Simulation summary

Compound & Space group & Functional & Result \\
\hline
Y5Mo2O12 & #31 & r2SCAN+U and HSE06 & stiffness matrix element C11 287 GPa; stiffness matrix element C12 128 GPa; stiffness matrix element C13 92.5 GPa; stiffness matrix element C22 278 GPa; stiffness matrix element C23 110 GPa; stiffness matrix element C33 240 GPa \\
NaCaBe2(BO3)2F & #9 & r²SCAN & stiffness matrix element C11 207 GPa; stiffness matrix element C12 38.5 GPa; stiffness matrix element C13 28.8 GPa; stiffness matrix element C22 215 GPa; stiffness matrix element C23 29.5 GPa; stiffness matrix element C33 130 GPa \\
CaLa4Si3O13 & #173 & r²SCAN & stiffness matrix element C11 191 GPa; stiffness matrix element C12 80.0 GPa; stiffness matrix element C13 81.7 GPa; stiffness matrix element C33 233 GPa; stiffness matrix element C44 47.0 GPa \\
sulvanite-type Cu3VTe4 & #215 & r2SCAN+rVV10 and r2SCAN & stiffness matrix element C11 65.1 GPa; stiffness matrix element C12 23.0 GPa; stiffness matrix element C44 22.9 GPa \\
CuInSnSe4 & #82 & r2SCAN+rVV10 and r2SCAN & stiffness matrix element C11 50.9 GPa; stiffness matrix element C12 25.8 GPa; stiffness matrix element C13 30.9 GPa; stiffness matrix element C33 54.5 GPa; stiffness matrix element C44 27.7 GPa; stiffness matrix element C66 25.6 GPa \\
Ba3Zn5In2O11 & #216 & r²SCAN & stiffness matrix element C11 157 GPa; stiffness matrix element C12 90.7 GPa; stiffness matrix element C44 59.4 GPa \\
ScIn(PO4)2 & #119 & r²SCAN & stiffness matrix element C11 280 GPa; stiffness matrix element C12 45.0 GPa; stiffness matrix element C13 129 GPa; stiffness matrix element C33 417 GPa; stiffness matrix element C44 87.6 GPa; stiffness matrix element C66 31.1 GPa \\
ZrTa(PO4)3 & #161 & r²SCAN & stiffness matrix element C11 217 GPa; stiffness matrix element C12 110 GPa; stiffness matrix element C13 89.9 GPa; stiffness matrix element C33 78.9 GPa; stiffness matrix element C44 55.3 GPa; stiffness matrix element C14 -14.9 GPa \\
Li2CuSb & #216 & r²SCAN & stiffness matrix element C11 82.0 GPa; stiffness matrix element C12 45.2 GPa; stiffness matrix element C44 65.2 GPa \\
Ca4Bi2Te & #122 & r2SCAN+rVV10 and r2SCAN & stiffness matrix element C11 82.3 GPa; stiffness matrix element C12 19.3 GPa; stiffness matrix element C13 18.8 GPa; stiffness matrix element C33 76.8 GPa; stiffness matrix element C44 20.0 GPa; stiffness matrix element C66 22.4 GPa \\
WMoSeS3 & #156 & r2SCAN+rVV10 and r2SCAN & stiffness matrix element C11 232 GPa; stiffness matrix element C12 55.8 GPa; stiffness matrix element C13 10.6 GPa; stiffness matrix element C33 48.5 GPa; stiffness matrix element C44 15.6 GPa; stiffness matrix element C14 0.0 GPa \\
wurtzite InP & - & r2SCAN+rVV10 and r2SCAN & stiffness matrix element C11 119 GPa; stiffness matrix element C12 52.2 GPa; stiffness matrix element C13 38.8 GPa; stiffness matrix element C33 139 GPa; stiffness matrix element C44 27.6 GPa \\